Computed values

Crystal	Space group	System	Functional	Remark	Result
MoP2	Cmc21, No. 36	aluminum-on-molybdenum substitution (Al(Mo)), substitution level 1/12	r2SCAN	-	density of states within about 0.4 eV of the Fermi level 0.207 states/eV per atom
BiIn3Mg12	P4/mmm, No. 123	neutral carbon in an interstitial position (C(i)), cell size N_atoms = 32	LDA	doubtful	density of states within about 0.4 eV of the Fermi level 0.369 states/eV per atom
TaWMo3	I4mm	V substituting for W, 1 in 5	HSE06	-	density of states within about 0.4 eV of the Fermi level 0.318 states/eV per atom
Ga2Cu2ScMg	P-3m1, No. 164	neutral magnesium-on-copper antisite defect (Mg(Cu)), cell size N_atoms = 36	LDA	-	density of states within about 0.4 eV of the Fermi level 0.410 states/eV per atom
GaV8C4	P-1, No. 2	neutral vacancy on the vanadium sublattice (v(V)) (site 4 of 4), cell size N_atoms = 26	r2SCAN	-	density of states within about 0.4 eV of the Fermi level 0.664 states/eV per atom
MnSc3N	R-3c, No. 167	-	r2SCAN	-	density of states within about 0.4 eV of the Fermi level 0.702 states/eV per atom; spin polarisation near the Fermi level -30.70 %; largest spin moment on one atom 4.216 μB
MoHf3C2Si2	P3m1, No. 156	neutral vacancy on the silicon sublattice (V(Si)) (next to 3 Hf and 3 Mo), cell size N_atoms = 32	r2SCAN	-	density of states within about 0.4 eV of the Fermi level 0.348 states/eV per atom
ScPd2AgGa2	P-3m1	neutral Pd vacancy, 36-atom cell	PBEsol	-	density of states within about 0.4 eV of the Fermi level 0.465 states/eV per atom